Relaxed structures from a DFT study of atomic I adsorbed on Si-terminated tetragonal MoSi2(112) precovered with 2.4 (CH3)3CN per nm²

They can include metastable forms and reference structures, such as a clean host or a free molecule. Learned potentials proposed many of the starting structures, and made any amorphous part.

A slab (C16H36IMo32N4Si80), relaxed in rev-vdW-DF2 with the first 64 atoms held:
169
Lattice="12.8556 0 0 -0.0108 12.8556 0 0 0 25" pbc="T T F"
Si 0.033 0.033 6
Si 6.461 0.033 6
Si 3.244 3.247 6
Si 9.672 3.247 6
Si 0.028 6.461 6
Si 6.456 6.461 6
Si 3.239 9.675 6
Si 9.667 9.675 6
Si 4.03 0.817 6.673
Si 10.458 0.817 6.673
Si 0.814 4.031 6.673
Si 7.242 4.031 6.673
Si 4.025 7.245 6.673
Si 10.453 7.245 6.673
Si 0.808 10.459 6.673
Si 7.236 10.459 6.673
Mo 1.63 1.631 7.321
Mo 8.058 1.631 7.321
Mo 4.841 4.845 7.321
Mo 11.269 4.845 7.321
Mo 1.624 8.059 7.321
Mo 8.052 8.059 7.321
Mo 4.836 11.273 7.321
Mo 11.263 11.273 7.321
Si 5.657 2.445 7.968
Si 12.085 2.445 7.968
Si 2.44 5.659 7.968
Si 8.868 5.659 7.968
Si 5.652 8.873 7.968
Si 12.079 8.873 7.968
Si 2.435 12.087 7.968
Si 8.863 12.087 7.968
Si 0.015 0.015 8.641
Si 6.443 0.015 8.641
Si 3.226 3.229 8.641
Si 9.654 3.229 8.641
Si 0.01 6.443 8.641
Si 6.438 6.443 8.641
Si 3.221 9.657 8.641
Si 9.649 9.657 8.641
Mo 4.042 0.829 9.289
Mo 10.47 0.829 9.289
Mo 0.826 4.043 9.289
Mo 7.253 4.043 9.289
Mo 4.037 7.257 9.289
Mo 10.465 7.257 9.289
Mo 0.82 10.471 9.289
Mo 7.248 10.471 9.289
Si 1.642 1.643 9.937
Si 8.069 1.643 9.937
Si 4.853 4.857 9.937
Si 11.281 4.857 9.937
Si 1.636 8.071 9.937
Si 8.064 8.071 9.937
Si 4.847 11.285 9.937
Si 11.275 11.285 9.937
Si 5.639 2.427 10.609
Si 12.066 2.427 10.609
Si 2.422 5.641 10.609
Si 8.85 5.641 10.609
Si 5.633 8.855 10.609
Si 12.061 8.855 10.609
Si 2.417 12.069 10.609
Si 8.845 12.069 10.609
Mo 0.023 0.018 11.29
Mo 6.452 0.019 11.288
Mo 3.233 3.231 11.28
Mo 9.662 3.237 11.291
Mo 0.014 6.441 11.309
Mo 6.446 6.445 11.294
Mo 3.227 9.66 11.285
Mo 9.649 9.664 11.277
Si 4.027 0.798 11.861
Si 10.454 0.8 11.853
Si 0.81 4.041 11.872
Si 7.245 4.048 11.877
Si 4.02 7.234 11.855
Si 10.451 7.235 11.869
Si 0.807 10.468 11.881
Si 7.232 10.471 11.884
Si 1.63 1.586 12.626
Si 8.059 1.594 12.627
Si 1.62 8.022 12.637
Si 8.052 8.025 12.638
Si 4.799 4.833 12.676
Si 11.23 4.842 12.701
Si 4.796 11.267 12.698
Si 11.229 11.271 12.7
Mo 5.639 2.42 13.148
Mo 12.062 8.859 13.148
Mo 12.068 2.418 13.156
Mo 2.416 5.617 13.184
Mo 8.847 5.647 13.232
Mo 5.635 8.854 13.16
Mo 2.404 12.05 13.191
Mo 8.827 12.058 13.195
Si 6.271 6.503 13.849
Si 6.252 0.074 13.852
Si 12.692 0.074 13.864
Si 3.264 3.217 13.877
Si 9.7 3.24 13.901
Si 12.686 6.515 13.897
Si 3.243 9.651 13.896
Si 9.684 9.667 13.866
Si 0.935 3.765 14.341
Si 7.357 3.762 14.339
Si 3.95 0.838 14.379
Si 10.381 0.84 14.357
Si 3.939 7.277 14.352
Si 0.907 10.223 14.371
Si 7.345 10.219 14.389
Si 10.346 7.37 14.505
N 0.913 5.492 14.933
N 7.262 5.476 14.943
N 0.888 11.963 14.949
N 7.299 11.969 14.941
H 8.47 1.276 16.204
H 7.846 7.763 16.193
H 2.156 1.214 16.256
H 0.389 1.464 16.344
H 6.698 1.461 16.347
H 3.196 5.194 16.388
C 1.079 5.679 16.436
H 2.248 7.506 16.35
H 0.481 7.784 16.358
C 0.991 12.228 16.445
C 7.386 12.249 16.436
H 5.12 5.332 16.535
C 7.262 5.673 16.453
H 3.092 11.649 16.52
H 9.506 11.753 16.535
H 9.431 5.435 16.568
H 6.123 7.522 16.571
C 1.225 0.858 16.724
C 7.567 0.888 16.703
H 11.763 5.561 16.699
H 5.217 12.312 16.662
H 11.686 12.386 16.694
H 2.16 3.805 16.812
C 1.286 7.157 16.763
C 7.142 7.161 16.782
H 6.081 3.866 16.857
H 8.511 3.944 16.888
H 12.62 4.017 16.94
C 2.293 4.893 16.934
H 1.962 10.325 16.919
H 8.432 10.389 16.915
H 5.921 10.686 16.889
H 12.309 10.725 16.875
C 6.031 4.954 17.02
C 8.524 5.038 17.038
I 10.567 8.155 17.049
C 2.145 11.409 17.025
C 8.562 11.477 17.027
C 12.676 5.106 17.104
C 6.077 11.762 17.075
C 12.524 11.784 17.083
H 1.302 1.019 17.811
H 7.673 1.057 17.786
H 7.359 7.333 17.846
H 1.306 7.299 17.854
H 2.441 5.097 18.005
H 5.953 5.141 18.102
H 8.576 5.234 18.119
H 2.25 11.627 18.099
H 8.648 11.693 18.103
H 12.697 5.297 18.187
H 6.103 11.927 18.162
H 12.565 11.922 18.175

A slab (C16H36IMo32N4Si80), relaxed in rev-vdW-DF2 with the first 64 atoms held:
169
Lattice="12.8556 0 0 -0.0108 12.8556 0 0 0 25" pbc="T T F"
Si 0.033 0.033 6
Si 6.461 0.033 6
Si 3.244 3.247 6
Si 9.672 3.247 6
Si 0.028 6.461 6
Si 6.456 6.461 6
Si 3.239 9.675 6
Si 9.667 9.675 6
Si 4.03 0.817 6.673
Si 10.458 0.817 6.673
Si 0.814 4.031 6.673
Si 7.242 4.031 6.673
Si 4.025 7.245 6.673
Si 10.453 7.245 6.673
Si 0.808 10.459 6.673
Si 7.236 10.459 6.673
Mo 1.63 1.631 7.321
Mo 8.058 1.631 7.321
Mo 4.841 4.845 7.321
Mo 11.269 4.845 7.321
Mo 1.624 8.059 7.321
Mo 8.052 8.059 7.321
Mo 4.836 11.273 7.321
Mo 11.263 11.273 7.321
Si 5.657 2.445 7.968
Si 12.085 2.445 7.968
Si 2.44 5.659 7.968
Si 8.868 5.659 7.968
Si 5.652 8.873 7.968
Si 12.079 8.873 7.968
Si 2.435 12.087 7.968
Si 8.863 12.087 7.968
Si 0.015 0.015 8.641
Si 6.443 0.015 8.641
Si 3.226 3.229 8.641
Si 9.654 3.229 8.641
Si 0.01 6.443 8.641
Si 6.438 6.443 8.641
Si 3.221 9.657 8.641
Si 9.649 9.657 8.641
Mo 4.042 0.829 9.289
Mo 10.47 0.829 9.289
Mo 0.826 4.043 9.289
Mo 7.253 4.043 9.289
Mo 4.037 7.257 9.289
Mo 10.465 7.257 9.289
Mo 0.82 10.471 9.289
Mo 7.248 10.471 9.289
Si 1.642 1.643 9.937
Si 8.069 1.643 9.937
Si 4.853 4.857 9.937
Si 11.281 4.857 9.937
Si 1.636 8.071 9.937
Si 8.064 8.071 9.937
Si 4.847 11.285 9.937
Si 11.275 11.285 9.937
Si 5.639 2.427 10.609
Si 12.066 2.427 10.609
Si 2.422 5.641 10.609
Si 8.85 5.641 10.609
Si 5.633 8.855 10.609
Si 12.061 8.855 10.609
Si 2.417 12.069 10.609
Si 8.845 12.069 10.609
Mo 0.015 0.011 11.297
Mo 6.449 0.02 11.302
Mo 3.224 3.235 11.322
Mo 9.663 3.235 11.284
Mo 0.017 6.449 11.26
Mo 6.451 6.448 11.304
Mo 3.23 9.661 11.276
Mo 9.651 9.661 11.284
Si 4.019 7.229 11.809
Si 4.018 0.808 11.904
Si 10.46 0.798 11.85
Si 0.824 4.026 11.87
Si 7.243 4.049 11.896
Si 10.449 7.24 11.853
Si 0.803 10.466 11.86
Si 7.235 10.473 11.882
Si 8.056 1.593 12.634
Si 11.227 4.86 12.619
Si 1.617 8.025 12.587
Si 1.634 1.615 12.723
Si 4.816 4.843 12.75
Si 8.058 8.016 12.651
Si 11.217 11.246 12.676
Si 4.793 11.274 12.683
Mo 12.057 8.824 13.127
Mo 5.652 2.441 13.159
Mo 12.052 2.428 13.17
Mo 8.876 5.634 13.228
Mo 2.365 5.668 13.176
Mo 5.637 8.857 13.163
Mo 2.384 12.026 13.162
Mo 8.856 12.054 13.196
Si 12.72 0.093 13.835
Si 0.022 6.483 13.849
Si 6.236 0.08 13.889
Si 9.698 3.274 13.895
Si 6.288 6.504 13.895
Si 9.692 9.616 13.884
Si 3.253 9.691 13.887
Si 3.305 3.075 13.957
Si 3.906 7.319 14.234
Si 10.297 0.931 14.345
Si 0.561 4.156 14.332
Si 0.893 10.176 14.307
Si 7.349 3.777 14.397
Si 7.375 10.206 14.359
Si 3.958 0.745 14.478
Si 10.582 7.161 14.466
N 0.829 11.892 14.918
N 7.311 11.944 14.941
N 2.265 4.162 14.995
N 7.357 5.518 14.968
H 8.435 7.744 16.027
H 1.864 1.139 16.205
H 8.439 1.243 16.25
H 6.664 1.377 16.407
H 9.69 5.196 16.354
H 3.652 6.198 16.433
H 1.903 6.536 16.439
C 0.88 12.075 16.425
C 7.407 12.181 16.442
H 0.098 1.232 16.455
H 4.41 3.601 16.477
C 2.392 4.409 16.51
C 7.574 5.78 16.451
H 6.726 7.776 16.523
H 3.013 11.636 16.546
H 9.536 11.742 16.501
H 11.572 12.084 16.582
C 1.015 0.699 16.749
C 7.55 0.818 16.745
C 7.696 7.282 16.695
H 5.237 12.173 16.691
H 5.436 5.73 16.849
C 2.684 5.873 16.839
H 1.964 10.217 16.833
H 12.29 10.463 16.792
H 0.697 3.082 16.947
H 8.582 3.902 16.875
H 0.274 4.821 16.915
C 8.787 4.986 16.939
H 8.509 10.337 16.875
H 5.993 10.567 16.879
H 3.187 2.444 17.035
I 11.353 7.512 16.996
C 2.068 11.303 17.001
C 8.612 11.428 17.004
C 12.426 11.534 17.008
C 3.488 3.5 17.065
H 6.269 4.173 17.119
C 6.118 11.642 17.084
C 1.051 4.087 17.192
C 6.357 5.264 17.219
H 8.01 7.476 17.732
H 1.171 0.842 17.83
H 7.658 0.967 17.831
H 2.716 5.997 17.934
H 8.993 5.232 17.991
H 3.712 3.766 18.109
H 2.12 11.468 18.088
H 8.709 11.63 18.082
H 12.413 11.671 18.101
H 6.153 11.787 18.175
H 1.174 4.151 18.285
H 6.459 5.504 18.289
